First-principles data

Q: What does DFT-r2SCAN give for Ta migration by the vacancy mechanism in TiAl3 (I4/mmm) (on Al's site, paired with a vacancy of Al) (remark: not checked against measurements; a lower, disordered structure isn't counted; the host rearranges differently round the pair and the lone vacancy)?
A: The solute-vacancy binding energy (positive if they attract) is 0.36 eV.

Task: estimate the RPBE on r2SCAN geometries result for Ge migration by the vacancy mechanism in NiAl (Pm-3m) (on Al's site, paired with a vacancy of Al) (remark: not checked against measurements).
Answer: solute-vacancy binding energy (positive if they attract) 0.22 eV

Q: What does optB86b-vdW on r2SCAN geometries give for vacancy-mediated migration of Cu in MoP (molybdenum phosphide) (P-6m2) (occupying the P lattice site, associated with a missing P atom) (remark: not checked against measurements)?
A: The solute-vacancy binding energy (positive if they attract) is -0.02 eV.

Task: estimate the PBEsol on r2SCAN geometries result for Al migration by the vacancy mechanism in TiN (Fm-3m) (on N's site, paired with a vacancy of N) (remark: not checked against measurements).
Answer: solute-vacancy binding energy (positive if they attract) 0.13 eV